Computed values

Calculations on a Ta substitutional (TaSi) in diamond cubic Si (charge 0, spin 1/2, about D2d symmetry, nucleus: Si with 4 Si at 2.35 to 2.36 Å, 3.88 Å from the atom with the most spin, mean of 4 alike) with HSE06 yield a net unpaired spin inside the atomic Voronoi polyhedron of 0.000 electrons and a Np↑ − Np↓ in the atom's PAW sphere of -0.001 electrons.